We ran HSE06 on LiAgC₂ in P6̄m2, No. 187 (+3% biaxial strain in the (0001) plane, other dimensions held) and found that its theoretical smallest valence-to-conduction band gap at the same k-point is 3.526 eV, its harmonic average of the effective mass of holes over crystal directions is 1.335 m_0, its strain energy is 4.124 meV/atom and its mean in-plane stress σ_∥ (positive = tensile) is 1.359 GPa.